DFT results

Compound  Space group  Case  measured  Theory  Result
PtFe3  P4/mmm  on the lattice of MnFe3  unstrained PtFe3 (Cu3Au type, Pm-3m): ordered moment = 2.7 μB (for Fe, 4.2 K, atomically ordered)  LAK  D(E) averaged from about 0.2 eV below to about 0.2 eV above E$_{F}$ 0.579 states/eV per atom; avg. Fermi velocity v$_{F}$ 3.777 10⁵ m/s; near-E$_{F}$ spin polarization -62.81 %; max. atomic spin moment m$_{s}$ 2.966 μ_B
MnP-type platinum monosilicide  -  -  -  PBEsol  D(E) averaged from about 0.2 eV below to about 0.2 eV above E$_{F}$ 0.225 states/eV per atom
tetragonal FePd$_{3}$PtNi$_{3}$  P$\bar{4}$m2  keeping the FeCo$_{3}$PtNi$_{3}$ lattice  -  PBE  D(E) averaged from about 0.2 eV below to about 0.2 eV above E$_{F}$ 0.991 states/eV per atom; near-E$_{F}$ spin polarization -41.58 %; max. atomic spin moment m$_{s}$ 2.856 μ_B
rhombohedral CuZnSe$_{2}$  R3m  -  -  LDA  D(E) averaged from about 0.2 eV below to about 0.2 eV above E$_{F}$ 0.490 states/eV per atom; avg. Fermi velocity v$_{F}$ 4.488 10⁵ m/s
cubic Li$_{2}$AuIn  F$\bar{4}$3m  under an applied pressure of 5 GPa  -  r2SCAN  D(E) averaged from about 0.2 eV below to about 0.2 eV above E$_{F}$ 0.275 states/eV per atom; avg. Fermi velocity v$_{F}$ 11.53 10⁵ m/s
zinc-blende molybdenum mononitride  -  -  -  optB88-vdW  D(E) averaged from about 0.2 eV below to about 0.2 eV above E$_{F}$ 1.074 states/eV per atom; avg. Fermi velocity v$_{F}$ 3.750 10⁵ m/s
cubic Pd$_{2}$AgRu  Fm$\bar{3}$m  -  -  r2SCAN  D(E) averaged from about 0.2 eV below to about 0.2 eV above E$_{F}$ 0.730 states/eV per atom; avg. Fermi velocity v$_{F}$ 3.006 10⁵ m/s; near-E$_{F}$ spin polarization -63.46 %; max. atomic spin moment m$_{s}$ 2.329 μ_B
NiCu3  Cmme  -  -  vdW-DF  D(E) averaged from about 0.2 eV below to about 0.2 eV above E$_{F}$ 0.694 states/eV per atom; near-E$_{F}$ spin polarization -41.97 %; max. atomic spin moment m$_{s}$ 0.374 μ_B